DFT results

| Formula | Symmetry | System | Functional | Remark | Result |
|---|---|---|---|---|---|
| reconstructed a-InGaZnO$_{4}$ surface with OH, further modified with 0.9 HCl per nm² | - | recoil ejection of InCl from the surface, COM kick to InCl along the outward normal, 5 In-O bonds to slab, group's In at depth 1.94 Å from topmost atom, A$_{cell}$ = 1.16 nm², T = 0 K | HSE06 on r2SCAN geometries | not checked against measurements; a learned potential made the glass | frozen-atom removal energy (to take neutral InCl far away with every atom frozen) 8.26 eV |
| reaction Al(CH3CH(CH2)CH3)3* + Ni(tmeda)Cl2* → Al(CH3CH(CH2)CH3)3Cl* + Ni(tmeda)Cl* on Al-terminated NiAl(100) | - | tmeda: tetramethylethylenediamine | harmonic transition-state theory on optB88-vdW//rev-vdW-DF2 | the same calculation in rev-vdW-DF2 missed its lab check on barriers; only an estimate, as no saddle converged | log10 of the forward rate constant in s⁻¹ (200 °C, per site at unit coverages) 0.2; log10 of the forward rate constant in s⁻¹ (300 °C, per site at unit coverages) 2.7; log10 of the forward rate constant in s⁻¹ (400 °C, per site at unit coverages) 4.5; log10 of the backward rate constant in s⁻¹ (300 °C, per site at unit coverages) 2.7 |
| Nb$_{4}$N$_{3}$ | I4/mmm, No. 139 | titanium dopant on a niobium site, most favorable crystallographically distinct site | DFT (r2SCAN) | - | Bader charge of Ti 1.65 e; magnetic moment of Ti 0 μB; relaxation volume -1.9 Å³; shortest Ti-N distance 2.11 Å |
| reaction intermediate of TaBr$_{5}$ + TiCl$_{4}$ → TaBr$_{4}$Cl + TiBrCl$_{3}$ (ligand exchange, gas phase) | - | singlet state, after bond formation but before bond cleavage | ωB97M-V//ωB97X-D3(BJ) | not checked against measurements | enthalpy at 298 K relative to the separated reactants -34.3 kJ/mol |
| pristine (100) facet of MgO | - | one impact of a neutral 25 eV Ar atom, incident along the normal, on a line that passes 0.62 Å from O at the top and 1.48 Å from Mg at the top, slab at 0 K | r2SCAN molecular dynamics | one trajectory, not a mean | greatest depth of the Ar (below the host's highest atom, negative above it) -0.29 Å; closest approach of the projectile to any Mg atom 1.79 Å; closest approach of the projectile to any O atom 1.69 Å |
| hydroxylated monoclinic HfO$_{2}$(001) surface (7.6 bridging OH/nm²) | - | F atom (bonded to 2 Hf of the surface) of reacted MoF6 (split into F5MoO (with O from the slab, on Hf) and F (on Hf)), coverage 0.95 × 10¹⁴ cm⁻² | r2SCAN ΔSCF on r2SCAN+rVV10 geometries | its lab check passed, but had no case like this; other products may be lower | core-level F 1s binding energy (from the vacuum level of the adsorbate-free surface, calibrated to one measured line) 690.61 eV |
| Mn on the Si site at the (101) twin boundary in MnP-type NiSi | - | 0.99 solutes per nm² of boundary | DFT-PBEsol | a lower structure may exist | magnetic moment of the Mn solute 3.58 μB |
| InAlP2 | P-4m2 | Pd on In's site | DFT (r2SCAN) | - | Bader charge of the Pd atom (defect charge +1) 0.01 e; Bader charge of the Pd atom (defect charge 0) 0.01 e; Bader charge of the Pd atom (defect charge -2) -0.09 e |
| the reaction MoH2Cp2* → MoH2(Cp)* + (Cp)* on Si-terminated tetragonal MoSi2(112) precovered with 6.1 Cl per nm² | - | 1.65 nm² cell | harmonic transition-state theory on rev-vdW-DF2 | this method missed its lab check on clean surfaces' barriers; the surface itself rearranges; the layer rearranges into a higher form than its reference, and a lower one may exist; the search may have missed a lower arrangement of the layer; may include a further rebuilding of the surface; DFT didn't follow the whole path; may be too fast, as any rise to the separated fragments isn't counted | log10 of the reaction probability per collision from the gas (300 °C, if the layer doesn't block it) -20.9 |
| HZO (HfZrO$_{4}$) | Pc, No. 7 | complex formed by a strontium dopant on a hafnium site and a fluorine dopant on an oxygen site, ordered phase of the alloy, minimum-energy defect configuration at each q | hybrid DFT (HSE06) | not checked against measurements | transition level above valence band (-1/-3) 5.46 eV; pressure coefficient of the transition level's height above the valence band (-1/-3) 9 meV/GPa; pressure coefficient of the transition level's depth below the conduction band (-1/-3) 1 meV/GPa |
| O vacancy near the interface between monoclinic HfO$_{2}$(001) and amorphous SiO$_{2}$, HfO$_{2}$ on top | - | 0.6 Å from interface 1 on the amorphous SiO$_{2}$ side | HISS | one site in one model; the same calculation in HSE06 missed its lab check | transition level above valence band of monoclinic HfO2 (+2/0) 4.78 eV; transition level above valence band of monoclinic HfO2 (0/-1) 6.17 eV |
| SiClF$_{3}$* → SiF$_{3}$* + Cl* on Si-terminated ZrSi$_{2}$(021) (c < a < b) | - | - | rev-vdW-DF2 | not checked against measurements | reaction energy (each species adsorbed separately) -1.51 eV |